Computed values

## reaction Ti(N(CH3)2)(NH3)(Cp)* → Ti(NH3)(Cp)* + N(CH3)2* on N/Ti-terminated TiN(100)
harmonic transition-state theory on RPBE//rev-vdW-DF2 results
remark: a lower path, on which other bonds change too, may exist
log10 of the forward rate coefficient in s⁻¹ at 200 °C: -0.3
log10 of the forward rate coefficient in s⁻¹ at 300 °C: 2.1
log10 of the forward rate coefficient in s⁻¹ at 400 °C: 3.7
log₁₀(k_−1/s⁻¹), reverse step, per site with θ = 1 for each reacting adsorbate, T = 300 °C: 5.1

## tmeda adsorbed on Si-terminated CoSi2(111) precovered with 2.7 Co per nm², 1.12 nm² cell, tmeda: tetramethylethylenediamine
rev-vdW-DF2 results
Bader charge on the adsorbate (net): 0.13 e
work function shift upon adsorption: -1.68 eV
ω_max of the adsorbate (harmonic): 3048 cm-1